DFT (r2SCAN) gives Ti5AgSb3 in P63/mcm a magnetic moment of 0.06 μB/atom. r²SCAN+U predicts that Co₃B₇O₁₃Br in F222 has an energy above hull of 9 meV/atom and a density of 4.07 g/cm³. DFT (r2SCAN) predicts that IrZnSn₄ in C2/m has a plasma frequency of 4.07 eV, a rms Fermi velocity of 5.66 ×10⁵ m/s, a resistivity times mean free path of 18.6 ×10⁻¹⁶ Ω m², a lowest plasma frequency of 2.63 eV, a highest plasma frequency of 5.76 eV and a resistivity times mean free path along best axis of 10.4 ×10⁻¹⁶ Ω m². r²SCAN+rVV10 gives C₆H₁₀Br₂N₂ in P2₁/c a mean Bader basin volume (C) of 11.1 Å³, a mean Bader basin volume (H) of 4.3 Å³, a mean Bader basin volume (N) of 13.2 Å³ and a mean Bader basin volume (Br) of 42.1 Å³. DFT (r2SCAN) gives Li₂UTa₃N₆ in C2/m a sizes of spin moments (with spin-orbit coupling, U) of 0.38 μB. DFT (r2SCAN) gives Hf2TiInC in P4/mmm a bulk modulus of 150 GPa. DFT (r2SCAN) gives BiBS₃O₁₂ in C2/c a calculated least direct gap of 5.11 eV and a calculated band gap with spin-orbit coupling of 3.90 eV. r²SCAN+rVV10 gives NdSmGeI₂ in P3m1 a nearest neighbours (Sm–Ge) of 2.96 Å, a nearest neighbours (Nd–Ge) of 2.99 Å, a nearest neighbours (Sm–I) of 3.20 Å and a nearest neighbours (Nd–I) of 3.23 Å. hybrid DFT (HSE06) gives Rb₂BiWO₄(PO₄) in Ibca a calculated band gap of 5.28 eV. DFT (r2SCAN) gives Sr₂MnPt₄Si₃ in P4̄m2 a states at Fermi level with spin-orbit coupling of 0.38 per eV per atom. DFT (r2SCAN) gives Mg3Si9B36C in R3m a calculated band gap of 1.22 eV. DFT (r2SCAN) predicts that Ca₃Pd₃Cu₂ in Cmcm has a mean Bader charge (Ca) of 1.37 e, a mean Bader charge (Pd) of -1.13 e and a mean Bader charge (Cu) of -0.36 e. DFT (r2SCAN) predicts that phenakite-type Li₂SeO₄ has a bulk over shear modulus of 2.47, a longitudinal sound speed of 5.14 km/s, a transverse sound speed of 2.63 km/s, a mean sound speed of 2.95 km/s, a Debye temperature of 379 K and a minimum lattice thermal conductivity of 1.1 W/(m K). r²SCAN+U+rVV10 predicts that VCl₂·2H₂O in C2/m has an electron mass (at 24° from the normal to the ab plane) of 1.2 m_e, an electron mass (along [10−1]) of 1.6 m_e and an electron mass (along b) of 23 m_e. DFT (r2SCAN) gives La₂Pt₈B in Amm2 a states at the Fermi level of 0.31 per eV per atom. DFT (r2SCAN) gives TaCrP in Pnma an elastic constant (C44) of 168 GPa, an elastic constant (C55) of 130 GPa and an elastic constant (C66) of 172 GPa.